Calculated properties

v2-sregTM predicts that zinc on the beryllium site (11-fold site) in tetraberyllium boride in P4/nmm, tetragonal (2.5% Zn substitution) has a density of states within about 0.4 eV of the Fermi energy of 0.088 states/eV per atom. DFT (r2SCAN) gives AgTe<sub>8</sub>V<sub>4</sub> in I-4m2, tetragonal a density of states within about 0.4 eV of the Fermi energy of 0.485 states/eV per atom, a spin polarization around the Fermi energy of 35.50 % and a maximum local spin moment of 1.935 Bohr magnetons. When FeSn2 (I4/mcm) is measured, the ordered moment is 1.64 μB (C16 (CuAl2 type), for Fe, 5 K). TASK gives CuAl2-type iron distannide (remark: not the ground state) a density of states within about 0.4 eV of the Fermi energy of 0.546 states/eV per atom, a spin polarization around the Fermi energy of -35.26 % and a maximum local spin moment of 2.849 Bohr magnetons. DFT (r2SCAN) gives tin on the indium site in In<sub>2</sub>PdRh in P4/mmm, tetragonal (site fraction 1/16) a density of states within about 0.4 eV of the Fermi energy of 0.439 states/eV per atom. DFT (r2SCAN) predicts that BiS<sub>2</sub>Sc<sub>4</sub> in P2<sub>1</sub>/m, monoclinic has a density of states within about 0.4 eV of the Fermi energy of 0.544 states/eV per atom. hybrid DFT (HSE06) gives Y2CoNiSn in Pm a density of states within about 0.4 eV of the Fermi energy of 0.545 states/eV per atom. rev-vdW-DF2 predicts that aluminum on the germanium site (next to 4 Au and 4 Hf) in Au<sub>2</sub>Ge<sub>4</sub>HfZr in P4mm, tetragonal (site fraction 1/16) has a density of states within about 0.4 eV of the Fermi energy of 0.430 states/eV per atom. DFT (r2SCAN) predicts that NbTa<sub>15</sub> in Cmmm, orthorhombic has a density of states within about 0.4 eV of the Fermi energy of 1.302 states/eV per atom.